MgHfNi4 (F-43m), V_Mg[0] center, 24-atom simulation cell by HISS → density of states within about 0.4 eV of the Fermi energy 0.433 states/eV per atom
Mg12AuIn3 (P4/mmm), neutral Mg vacancy (site 5 of 5), 32-atom cell by PBEsol (remark: doubtful) → density of states within about 0.4 eV of the Fermi energy 0.446 states/eV per atom
YPdBC, (100) thin film, approximately 9 Å thick, indexed in the ordered unit cell, with Cu on the outermost Pd sites by PBEsol → density of states within about 0.2 eV of the Fermi energy 0.306 states/eV per atom
La3Ru2Sn7 (P2/m), Sb_Sn center (site 3 of 4), 1 of 14 replaced by r2SCAN+SOC → density of states within about 0.4 eV of the Fermi energy 0.568 states/eV per atom
CrN (I4/m), (110) surface, 15.9 Å film by HSE06 → vacuum work function 4.9 eV
InSb3S6 (P2_1/m) by rVV10 → lowest ω_opt(Γ) (< 0 if imaginary) 23.26 cm^-1
kotulskite (PdTe), P_Te center, 1 of 16 replaced by LDA (remark: doubtful: it includes the strain energy of another functional's geometry) → ΔE_sub 0.6 eV
ScRuFe2C (P4/mmm), V_Ru[0] center, 30-atom simulation cell by r2SCAN → spin polarization near EF -52.57 %, total magnetization of the cell 22.56 Bohr magnetons, largest local spin magnetic moment μ_spin 2.343 Bohr magnetons
Pd2P (Fm-3m), (111) surface, film thickness 13.0 Å by PBEsol → vacuum work function 4.4 eV
Cs2KRhCl6 (Fm-3m), (110) surface, film thickness 7.4 Å by r2SCAN → E_vac − E_VBM 5.6 eV
Sb10Se3 (R-3m) by rVV10 → density of states within about 0.4 eV of the Fermi energy 0.173 states/eV per atom
Mn4Co8ZnIn3 (Pm-3m) by LDA → atomic volume 12 Å³/atom